r²SCAN+rVV10 run on monoclinic ordered CdAl0.5Ga0.5AsS [Pm] (remark: doubtful: it includes the strain energy of another functional's geometry) finished: energy relative to the composition-weighted average of CdGaAsS and CdAlAsS in their R3m forms = 0.873 meV atom⁻¹